Simulation summary

Compound, System, Functional, Remark, Result
"AlN(0001), with NH2 on three in four of the top Al atoms and NH3 on the rest, carrying the product of RuCpEt(CO)2 → Ru(C5H5)Et(CO)* + CO", "reaction Ru(C5H5)Et(CO)* + H2 → RuHEt(CO)* + CpH, 1.00 nm² cell, gas at 10 Pa", transition-state theory on optB88-vdW//r2SCAN+rVV10, not checked against measurements; the polar slab has an unscreened field; the precursor's own reaction is doubtful; with estimated vibrations, log10(k/s⁻¹) from the adsorbed state at 250 °C 1.5
"bare CoSi2(111), ending in a Si-Co-Si trilayer", "reaction [C6H5N]H* + Hf(NMe2)4 → [C6H5N]Hf(NMe2)3* + HNMe2 (Hf(NMe2)4 = tetrakis(dimethylamido)hafnium) at a full inhibitor layer of aniline (bound by aniline → C6H6N* + H*; 3.6 per nm²), 1.10 nm² cell, gas at 10 Pa", transition-state theory on rev-vdW-DF2//r2SCAN+rVV10, "not checked against measurements; from a constrained structure, not a true saddle; with estimated vibrations", log10(k/s⁻¹) from the adsorbed state at 250 °C -47.0
amorphous SiO₂ surface with an OH density of 4.1 nm⁻², "reaction Ru(tmm)(CO)3 → Ru(tmm)(CO)2* + CO (Ru(tmm)(CO)3 = tricarbonyl(trimethylenemethane)ruthenium) at a full inhibitor layer of (dimethylamino)dimethyl(3,3,3-trifluoropropyl)silane (bound by SiMe2(C2H4CF3)(NMe2) + H* → SiC5H10F3* + C2H7N; 2.1 per nm²), less one molecule per cell,, 1.45 nm² cell, gas at 10 Pa", transition-state theory on ωB97M-V//r2SCAN+rVV10, not checked against measurements; one patch of a glass that a learned potential made; the slab has a lower form; with estimated vibrations, log10(k/s⁻¹) from the adsorbed state at 250 °C -3.6
(110)-oriented Mo with a (2×1) superstructure of O in threefold hollows (one O per two surface Mo atoms), "reaction [C4H9S]* + MoCl5 → Cl* + [C4H9S]MoCl4* at a full inhibitor layer of butanethiol (bound by BuSH → C4H9S* + ½ H2; 5.0 per nm²), less one molecule per cell,, 1.82 nm² cell, gas at 10 Pa", transition-state theory on optB88-vdW//r2SCAN+rVV10, "not checked against measurements; each molecule is taken to wait as the bound ion; from a constrained structure, not a true saddle; the adsorbed precursor is ionized, so this holds only at about one per cell; the reference layer relaxed to a lower form; the top may be a constrained point on the way into the layer; with estimated vibrations", log10(k/s⁻¹) from the adsorbed state at 400 °C 9.9
bare TiN(100), "reaction [C5H8O2]H* + RuO4 → [C5H8O2]ORuO2(OH)* at a full inhibitor layer of pivalic acid (bound by tBuCOOH → C5H9O2* + ½ H2; 3.9 per nm²), 1.78 nm² cell, gas at 10 Pa", transition-state theory on optB88-vdW//r2SCAN+rVV10, "not checked against measurements; an unconfirmed saddle; each molecule is taken to wait as the bound ion; its electronic state is in doubt; the adsorbed precursor is ionized, so this holds only at about one per cell; the reference layer relaxed to a lower form; with estimated vibrations", log10(k/s⁻¹) from the adsorbed state at 250 °C -3.7
OH-terminated a-WO₃ (4.1 OH/nm²) as a model for tungsten native oxide, "reaction O-[C5H13O2Si]* + HfCl4 → O-HfCl3* + [C5H13O2Si]Cl at a full inhibitor layer of trimethoxy(propyl)silane (bound by Si(nPr)(OMe)3 + H* → SiC5H13O2* + CH4O; 2.0 per nm²), less one molecule per cell,, 1.46 nm² cell, gas at 10 Pa", transition-state theory on optB88-vdW//r2SCAN+rVV10, not checked against measurements; a higher saddle may lie on the way; an unconfirmed saddle; one patch of a glass that a learned potential made; with estimated vibrations, log10(k/s⁻¹) from the adsorbed state at 250 °C -12.3
"Si-OH/Ge-H-terminated Si₀.₅Ge₀.₅(100), every dimer having OH on its Si and H on its Ge, on alternate sides of the row", "reaction O-[C3H9Si]* + Ru(EtCp)2 → O-Ru(EtCp)* + [C3H9Si]EtCp (Ru(EtCp)2 = bis(ethylcyclopentadienyl)ruthenium) at a full inhibitor layer of (dimethylamino)trimethylsilane (bound by SiMe3(NMe2) + H* → SiC3H9* + C2H7N; 3.3 per nm²), 1.22 nm² cell, gas at 10 Pa", transition-state theory on rev-vdW-DF2//r2SCAN+rVV10, "not checked against measurements; from a constrained structure, not a true saddle; one random arrangement of the alloy; with estimated vibrations", log10(k/s⁻¹) from the adsorbed state at 250 °C -50.0
bare Ru(0001), "reaction [C5H6O2]H* + CoCp2 → [C5H6O2]Co(C5H5)* + CpH (CoCp2 = bis(cyclopentadienyl)cobalt) at a full inhibitor layer of acetylacetone (enol) (bound by Hacac → C5H7O2* + ½ H2; 2.5 per nm²), less one molecule per cell,, 1.57 nm² cell, gas at 10 Pa", transition-state theory on optB88-vdW//r2SCAN+rVV10, "not checked against measurements; a structure isn't fully relaxed; from a constrained structure, not a true saddle; with estimated vibrations", log10(k/s⁻¹) from the adsorbed state at 250 °C -14.6
bare Cu(100) slab, "reaction [C4H9S]* + Ru(tmm)(CO)3 → [C4H9S]Ru(tmm)(CO)2* + CO (Ru(tmm)(CO)3 = tricarbonyl(trimethylenemethane)ruthenium) at a full inhibitor layer of butanethiol (bound by BuSH → C4H9S* + ½ H2; 5.9 per nm²), 1.01 nm² cell, gas at 10 Pa", transition-state theory on optB88-vdW//r2SCAN+rVV10, "not checked against measurements; from a constrained structure, not a true saddle; with estimated vibrations", log10(k/s⁻¹) from the adsorbed state at 250 °C -47.8
"native oxide of Co metal (wurtzite CoO(0001) model, 5.7 bridging OH groups per nm²)", "reaction Ru(tmm)(CO)3 → C7H5O3Ru* + H* (by C-H scission, and then H2O leaves to the gas; Ru(tmm)(CO)3 = tricarbonyl(trimethylenemethane)ruthenium) at a full inhibitor layer of butylphosphonic acid (bound by BuPO3H2 → PC4H10O3* + H*; 2.8 per nm²), less one molecule per cell,, 1.40 nm² cell, gas at 10 Pa", transition-state theory on optB88-vdW//r2SCAN+rVV10, "not checked against measurements; from a constrained structure, not a true saddle; the highest top is that of the by-product's leaving; the true top may be higher; this method nearly closes the oxide's gap; with estimated vibrations", log10(k/s⁻¹) from the adsorbed state at 250 °C -5.7
"amorphous HfO2 with 6.7 OH per nm², carrying the product of O-H* + Ru(dmpd)2 → O-Ru(dmpd)* + Hdmpd", "reaction Ru(dmpd)* + H2 → RuH(dmpd)* + H* (with that H on an atom that held the fragment), 1.19 nm² cell, gas at 10 Pa", transition-state theory on optB88-vdW//r2SCAN+rVV10, not checked against measurements; one patch of a glass that a learned potential made; the precursor's own reaction is doubtful, log10(k/s⁻¹) from the adsorbed state at 250 °C 4.2
"hydroxylated monoclinic ZrO2(-111), with 4.5 bridging OH per nm², carrying the product of O-H* + MoO2(acac)2 → O-MoO2(acac)* + Hacac", "reaction MoO2(acac)* + H2 → MoHO(OH)(acac)*, 1.33 nm² cell, gas at 10 Pa", transition-state theory on rev-vdW-DF2//r2SCAN+rVV10, not checked against measurements; with estimated vibrations, log10(k/s⁻¹) from the adsorbed state at 250 °C -2.2
"bare NiSi(010), in the setting Pnma, whose b is the shortest axis", "reaction Hf(NMe2)4 → Hf(NMe2)3* + NMe2* (Hf(NMe2)4 = tetrakis(dimethylamido)hafnium) at a full inhibitor layer of butanethiol (bound by BuSH → C4H9S* + H*; 4.4 per nm²), less one molecule per cell,, 1.13 nm² cell, gas at 10 Pa", transition-state theory on optB88-vdW//r2SCAN+rVV10, "not checked against measurements; crowded by its periodic images; from a constrained structure, not a true saddle; the reference layer relaxed to a lower form; the slab has a lower form; with estimated vibrations", log10(k/s⁻¹) from the adsorbed state at 250 °C -27.2
bare W(110), "reaction Hf(NMe2)4 → Hf(NMe2)3* + NMe2* (Hf(NMe2)4 = tetrakis(dimethylamido)hafnium) at a full inhibitor layer of butyltrihydroxysilane (bound by Si(nBu)(OH)3 → SiC4H11O3* + ½ H2; 5.4 per nm²), less one molecule per cell,, 1.48 nm² cell, gas at 10 Pa", transition-state theory on optB88-vdW//r2SCAN+rVV10, "not checked against measurements; from a constrained structure, not a true saddle; the inhibitors move aside, over an unknown barrier; the reference layer relaxed to a lower form; with estimated vibrations", log10(k/s⁻¹) from the adsorbed state at 250 °C -46.1
Si(110):H with one Si–H bond per top-layer atom, "reaction Si-H* + Hf(NEtMe)4 → Si-NEtMe* + HfH(NEtMe)3 (Hf(NEtMe)4 = tetrakis(ethylmethylamido)hafnium), 1.25 nm² cell, gas at 10 Pa", transition-state theory on HSE06-D3(BJ)//r2SCAN+rVV10, "r2SCAN+rVV10 missed its lab check on sticking probabilities; crowded by its periodic images; from a constrained structure, not a true saddle; with estimated vibrations", log10(k/s⁻¹) from the adsorbed state at 250 °C -1.0
"Cu2O(100) with 5.6 bridging OH per nm² (a model of copper's native oxide), carrying the product of Ru(C6H6)(chd) → C12H13Ru* + H* (by C-H scission, and then H2O leaves to the gas, taking the surface's OH with it)", "reaction Ru(chd)(C6H5)* + H2 → RuH(C6H5)(chd·H)*, 1.43 nm² cell, gas at 10 Pa", transition-state theory on rev-vdW-DF2//r2SCAN+rVV10, not checked against measurements; a barrierless path may exist; a lower path may exist; the precursor's own reaction is doubtful; with estimated vibrations, log10(k/s⁻¹) from the adsorbed state at 250 °C -3.1
amorphous Al2O3 with 7.2 OH per nm², "reaction O-H* + AlMe2(OiPr) → O-AlMe2* + iPrOH (AlMe2(OiPr) = isopropoxodimethylaluminium) at a full inhibitor layer of aniline (bound by aniline + OH* → C6H6N* + H2O; 4.5 per nm²), less one molecule per cell,, 1.11 nm² cell, gas at 10 Pa", transition-state theory on r2SCAN+rVV10, "not checked against measurements; from a constrained structure, not a true saddle; one patch of a glass that a learned potential made; the slab has a lower form; the top may be a constrained point on the way into the layer; with estimated vibrations", log10(k/s⁻¹) from the adsorbed state at 250 °C 1.6
OH-functionalized 4H-SiC(0001) with one group on each top-layer Si atom, "reaction O-H* + Ru(PhEt)(Et-chd) → O-Ru(Et-chd)(PhEt·H)* (Ru(PhEt)(Et-chd) = (1-ethyl-1,4-cyclohexadiene)(ethylbenzene)ruthenium), 0.98 nm² cell, gas at 10 Pa", transition-state theory on optB88-vdW//r2SCAN+rVV10, r2SCAN+rVV10 missed its lab check on sticking probabilities; a lower path may exist; crowded by its periodic images; on the hexagonally stacked one of this polytype's two terraces; with estimated vibrations, log10(k/s⁻¹) from the adsorbed state at 250 °C -8.2
bare Co(0001) slab, "reaction Ru(acac)2(CO)2 → Ru(acac)(CO)2* + acac* (Ru(acac)2(CO)2 = bis(acetylacetonato)dicarbonylruthenium), 1.47 nm² cell, gas at 10 Pa", transition-state theory on optB88-vdW//r2SCAN+rVV10, r2SCAN+rVV10 missed its lab check on sticking probabilities; a higher saddle may lie on the way; crowded by its periodic images; the adsorbed molecule has a nearly broken bond, log10(k/s⁻¹) from the adsorbed state at 250 °C 6.1
bare Rh(111) slab, "reaction HfCl4 → HfCl3* + Cl* at a full inhibitor layer of butanethiol (bound by BuSH → C4H9S* + ½ H2; 7.0 per nm²), less one molecule per cell,, 0.99 nm² cell, gas at 10 Pa", transition-state theory on optB88-vdW//r2SCAN+rVV10, "not checked against measurements; from a constrained structure, not a true saddle; its electronic state is in doubt; r2SCAN+rVV10's magnetism here may be an artefact; the inhibitors move aside, over an unknown barrier; the reference layer relaxed to a lower form; the top may be a constrained point on the way into the layer; with estimated vibrations", log10(k/s⁻¹) from the adsorbed state at 250 °C -20.9
amorphous MoO3 with 4.1 OH per nm² (a model of molybdenum's native oxide), "reaction O-H* + HfCl4 → O-HfCl3* + HCl at a full inhibitor layer of ethanol (bound by EtOH + OH* → C2H5O* + H2O; 3.4 per nm²), less one molecule per cell,, 1.46 nm² cell, gas at 10 Pa", transition-state theory on optB88-vdW//r2SCAN+rVV10, "not checked against measurements; from a constrained structure, not a true saddle; one patch of a glass that a learned potential made; the products lie above the transition state; with estimated vibrations", log10(k/s⁻¹) from the adsorbed state at 250 °C 5.0
2×1-reconstructed Ge(100) with both atoms of each dimer terminated by one H apiece, "reaction B2H6 → B2H5* + H* (with further changes of bonds), 1.28 nm² cell, gas at 10 Pa", transition-state theory on HSE06-D3(BJ)//r2SCAN+rVV10, r2SCAN+rVV10 missed its lab check on sticking probabilities; a lower path may exist; with estimated vibrations, log10(k/s⁻¹) from the adsorbed state at 250 °C -18.2
clean C54-TiSi₂(001), "reaction Hf(NMe2)4 → Hf(NMe2)3* + NMe2* (Hf(NMe2)4 = tetrakis(dimethylamido)hafnium) at a full inhibitor layer of ethanol (bound by EtOH → C2H5O* + H*; 5.1 per nm²), 1.57 nm² cell, gas at 10 Pa", transition-state theory on rev-vdW-DF2//r2SCAN+rVV10, "not checked against measurements; from a constrained structure, not a true saddle; the inhibitors move aside, over an unknown barrier; the slab has a lower form; with estimated vibrations", log10(k/s⁻¹) from the adsorbed state at 250 °C -18.0
"non-crystalline RuO₂ skin on Ru(0001) carrying 3.8 OH groups per nm² (native oxide of ruthenium, modelled)", "reaction [C2H3O2]* + Ru(EtCp)2 → EtCp* + [C2H3O2]Ru(EtCp)* (Ru(EtCp)2 = bis(ethylcyclopentadienyl)ruthenium) at a full inhibitor layer of acetic acid (bound by AcOH + OH* → C2H3O2* + H2O; 3.8 per nm²), less one molecule per cell,, 1.57 nm² cell, gas at 10 Pa", transition-state theory on rev-vdW-DF2//r2SCAN+rVV10, "not checked against measurements; from a constrained structure, not a true saddle; its electronic state is in doubt; one patch of a glass that a learned potential made; the reference layer relaxed to a lower form; with estimated vibrations", log10(k/s⁻¹) from the adsorbed state at 250 °C -10.7
OH-terminated hexagonal La₂O₃(0001) at a coverage of 10.0 OH nm⁻², "reaction O-H* + RuO4 → O-RuO3(OH)*, 1.20 nm² cell, gas at 10 Pa", transition-state theory on optB88-vdW//r2SCAN+rVV10, "r2SCAN+rVV10 missed its lab check on sticking probabilities; an electron probably moves on adsorption; its electronic state is in doubt; the slab has a lower form; the surface has many forms, and lower ones may exist; with estimated vibrations", log10(k/s⁻¹) from the adsorbed state at 250 °C 7.5
"clean c-TaN(100), distorted", "reaction Ru(dmbd)(CO)3 → C9H9O3Ru* + H* (by C-H scission, with the H going to the surface's N; Ru(dmbd)(CO)3 = tricarbonyl(2,3-dimethylbutadiene)ruthenium), 1.54 nm² cell, gas at 10 Pa", transition-state theory on optB88-vdW//r2SCAN+rVV10, r2SCAN+rVV10 missed its lab check on sticking probabilities; a structure isn't fully relaxed; includes a rearrangement of the surface; its electronic state is in doubt; the adsorbed molecule has a nearly broken bond; the ideal slab's distortion is peculiar to this cell; with estimated vibrations, log10(k/s⁻¹) from the adsorbed state at 250 °C -3.4